DFT results

Crystal  Symmetry  System  Method  Remark  Result
NaBaBO3  C2/m  -  hybrid DFT (HSE06)  -  calculated largest spacing between adjacent energy levels near the Fermi level 5.480 eV; calculated HOMO-LUMO energy gap ΔEHL 5.480 eV
In2AgNi3  P-6m2, hexagonal  neutral Ag(Ni), 36-atom cell, chemical potentials of the pure elements  DFT-PBEsol  -  ΔEf 0.46 eV
Ni6Pt2CoFe3V4  C2, monoclinic  -  DFT-PBEsol  -  net magnetic moment μ 0.77 Bohr magnetons per atom
(100)-oriented PdY3 surface  Pnma, orthorhombic  slab thickness = 7.0 Å  DFT (LDA)  -  WF 2.47 eV
Fe2Y3B2N3  I4/mmm, tetragonal  neutral V(B), 50-atom cell, chemical potentials of the pure elements  hybrid DFT (HSE06)  doubtful: it includes the strain energy of another functional's geometry  ΔEf 2.17 eV
MgCN2  -  (11-20) film, about 8 Å thick, with Cd for the outermost Mg  HISS+SOC  -  conduction band minimum below the vacuum level 1.79 eV
(11-20)-oriented Ag2LaCa2Ge2 surface  R-3m, rhombohedral  slab thickness = 9.1 Å  DFT (r2SCAN)  -  average DOS within approximately ±0.2 eV of the Fermi level 0.399 states/eV per atom
(100)-oriented Ni2La3Ge2 surface  Immm, orthorhombic  slab thickness = 8.5 Å  r2SCAN+rVV10  -  average DOS within approximately ±0.2 eV of the Fermi level 0.851 states/eV per atom
LiMgN  F-43m  (110) surface, 7.0 Å film  DFT (r2SCAN)  -  surface energy σ 1.48 J m-2
YLaAsSb  R3m, rhombohedral  -  DFT-PBEsol  -  average DOS within approximately ±0.2 eV of the Fermi level 0.159 states/eV per atom; average vF 5.761 10⁵ m/s
CaKBrI2  P21/m, monoclinic  -  hybrid DFT (HSE06)  -  calculated smallest direct gap 5.149 eV
Sn3HfSSe7  P3m1, trigonal  -  rev-vdW-DF2  -  calculated largest spacing between adjacent energy levels near the Fermi level 0.434 eV; calculated HOMO-LUMO energy gap ΔEHL 0.434 eV
VRu3  P63/mmc  (10-10) surface, 14.0 Å film  r2SCAN+SOC  -  average DOS within approximately ±0.2 eV of the Fermi level 1.220 states/eV per atom
(110)-oriented AlCu2Pd surface  F-43m, cubic  slab thickness = 4.2 Å  EAM (force field)  -  surface energy σ 1.39 J m-2
Co2Fe2SiGe  Pmn21, orthorhombic  -  vdW-DF-cx  -  net magnetic moment μ 0.89 Bohr magnetons per atom
SrIr2CuGa4  R-3m  (11-20) surface, 10.6 Å film  DFT-PBEsol  -  average DOS within approximately ±0.2 eV of the Fermi level 0.474 states/eV per atom